[r2SCAN] ZrSi3O8 [P3, no. 143], +0.8% strain applied along the [0001] axis: ⟨ε⊥⟩ = -0.192 %
[PBE] silicon [I-43m, no. 217], at 2 GPa (remark: doubtful): me* = 0.51 m_e [measured: Si (phase not stated) at ambient pressure: electron mass 0.19 m_e (smallest effective mass)]
[PBEsol] Mn6GaAl [Cmmm], +2.4% biaxial strain in the (001) plane, other dimensions held: average distance from each atom to its closest neighbor = 2.579 Å, minimum first-shell coordination distance d_min of Ga = 2.579 Å, longest Ga bond length in the first coordination shell = 2.699 Å
[HSE06@PBE] zinc-blende GaN [F-43m], +0.75% uniaxial strain along [111]: calculated lowest direct bandgap = 2.685 eV [measured: unstrained GaN (zincblende, F-43m): band gap 3.23 eV (direct, modulated photoreflectance)]